[r²SCAN with spin–orbit coupling] In3SbS6 (space group P21/m), holes: Seebeck coefficient S at T = 600 K and doping concentration 1e+18 cm⁻³ = 701 μV/K, Seebeck coefficient S at T = 600 K and doping concentration 1e+19 cm⁻³ = 503 μV/K, Seebeck coefficient S at T = 600 K and doping concentration 1e+20 cm⁻³ = 306 μV/K, Seebeck coefficient S at T = 600 K and doping concentration 1e+21 cm⁻³ = 127 μV/K
[HSE06 with spin–orbit coupling] Bi2OF4 (space group C2/c), n-type carriers: Seebeck coefficient S at T = 600 K and doping concentration 1e+18 cm⁻³ = -698 μV/K, Seebeck coefficient S at T = 600 K and doping concentration 1e+19 cm⁻³ = -500 μV/K, Seebeck coefficient S at T = 600 K and doping concentration 1e+20 cm⁻³ = -303 μV/K, Seebeck coefficient S at T = 600 K and doping concentration 1e+21 cm⁻³ = -117 μV/K
[HSE06 with spin–orbit coupling] Mg2HgZn2Se5 (space group I-4m2), n-type carriers: Seebeck coefficient S at T = 600 K and doping concentration 1e+18 cm⁻³ = -350 μV/K, Seebeck coefficient S at T = 600 K and doping concentration 1e+19 cm⁻³ = -167 μV/K, Seebeck coefficient S at T = 600 K and doping concentration 1e+20 cm⁻³ = -48 μV/K
[r²SCAN with spin–orbit coupling] SnS2 (space group Fd-3m), electrons: Seebeck coefficient S at T = 600 K and doping concentration 1e+18 cm⁻³ = -578 μV/K, Seebeck coefficient S at T = 600 K and doping concentration 1e+19 cm⁻³ = -381 μV/K, Seebeck coefficient S at T = 600 K and doping concentration 1e+20 cm⁻³ = -192 μV/K, Seebeck coefficient S at T = 600 K and doping concentration 1e+21 cm⁻³ = -59 μV/K